Computed values

Br5PRb2, slab cut parallel to the (100) plane, ca. 12 Å thick, in the ordered crystal's own setting, outermost Br sites occupied by I | DFT (LDA) | electron affinity 3.8 eV
AsB4NP2 [Cm], (010) slab, 7.6 Å slab | DFT-r2SCAN | electron affinity 4.5 eV
Al2In3NP4 [Cm], (010) slab, 7.8 Å slab | DFT-PBEsol | electron affinity 4.1 eV
Br2Li4O [I4/mmm], (100) slab, 5.8 Å slab | r²SCAN+D3(BJ)-ATM | electron affinity 1.6 eV
CdF4Ni [Cmmm], (100) slab, 10.4 Å slab | vdW-DF2 | electron affinity 7.2 eV
Ge2O3, v_Ge× (3-fold site) in a sheet, calculated in a cell of 30 atoms | DFT (LDA) | electron affinity 2.9 eV
InAl4As4Sb [R3m], (11-20) surface, 6.2 Å film | DFT-PBEsol | electron affinity 5.0 eV
BiBrPo [P3m1], nanosheet, 1-layer slab | MS2 (remark: doubtful) | electron affinity 3.9 eV
InN6Sc2Y3 [C2/m], (100) slab, 10.0 Å slab | r²SCAN+D3(BJ) | electron affinity 2.1 eV
half-Heusler RhSbTh, (110) slab, 9.4 Å slab | DFT-HSE06 | electron affinity 3.0 eV
GeS2Se4Sn2, nanosheet | DFT-HSE06 | electron affinity 5.3 eV
CrH6K3 [Fm-3m], (110) slab, 11.9 Å slab | BLYP | electron affinity 1.1 eV
Cd3SeTe4Zn2 [R3m], (11-20) slab, 8.8 Å slab | rev-vdW-DF2 | electron affinity 3.9 eV
α-cristobalite GeO2 [P41212], (001) surface, 10.8 Å film | DFT-PBEsol | electron affinity 5.9 eV
Ca2CdSb2 [Pnma], (110) slab, 7.7 Å slab | AM05 | electron affinity 3.0 eV
AlNbO4 [C2/c], (010) surface, 10.1 Å film | DFT-PBEsol | electron affinity 4.1 eV